Calculated properties

With PBE, we obtain for Ta2VSi6 (C222) (-1.5% biaxial strain in the (001) plane) a first-shell Si bond distance (max.) of 2.807 angstrom and an out-of-plane strain normal to (001) of 0.567 %.
With r2SCAN, we obtain for Pb₂CoHgO₄ (lead cobalt mercury oxide) (P4/mmm) (remark: doubtful: it includes the strain energy of another functional's geometry) a formation energy of -0.9 eV/atom.